DFT results

HfMn2Cu2Zn (Imm2) / vdW-DF2 (remark: doubtful: the cell and its end members may not have kept one structure) / HfCu4Zn–HfMn4Zn mixing energy (F-43m endmembers as reference) 104.9 meV/atom
HfMn3CuZn (R3m) / LAK (remark: doubtful: it includes the strain energy of another functional's geometry) / HfCu4Zn–HfMn4Zn mixing energy (F-43m endmembers as reference) 55.01 meV/atom